According to HSE06 hybrid DFT, Lu3ScTe6 [C2/m, #12] has a theoretical Eg of 1.2 eV.
According to HSE06 hybrid DFT, BaThS6 [Pm-3, #200] has a theoretical Eg of 1.7 eV.
According to HSE06 hybrid DFT, Ba3Ho2O6 [Cmcm] (remark: 4f levels left out) has a theoretical Eg of 4.0 eV.
According to r2SCAN meta-GGA, LiLaAl3 [I4mm, #107] has a theoretical Eg of 0.0 eV.
At the GW (G0W0@HSE06) level, Ca3AsBr3 [Pm-3m] shows a theoretical Eg of 3.7 eV.
According to HSE06 hybrid DFT, CoCrO(AsO4) [C2/c, #15] has a theoretical Eg of 3.7 eV.
At the r2SCAN+rVV10 level, Na2CdSe2 [Cmc21, #36] shows a theoretical Eg of 1.8 eV.
At the r2SCAN meta-GGA level, RbAlF4 [Cmcm] shows a theoretical Eg of 7.8 eV.
According to r2SCAN meta-GGA, Zr6Ti7B16 [Immm, #71] has a theoretical Eg of 0.0 eV.
At the DFT (PBE) level, VO(SO4) [P4/n, #85] shows a theoretical Eg of 1.6 eV.
According to r2SCAN+rVV10, Y2FeBr2 [P21/m, #11] has a theoretical Eg of 0.0 eV.
According to HSE06 hybrid DFT, K2AgI [R-3m, #166] has a theoretical Eg of 1.8 eV.
At the HSE06 hybrid DFT level, Li5BO4 [Pbca, #61] shows a theoretical Eg of 7.6 eV.
According to r2SCAN+rVV10, Ba2Fe2O5 [Pmna, #53] has a theoretical Eg of 1.5 eV.
At the r2SCAN+rVV10 level, Na4CrO2F3 [P21/m] shows a theoretical Eg of 2.7 eV.
At the r2SCAN+D4 level, H2S2 [P21, #4] shows a theoretical Eg of 3.6 eV.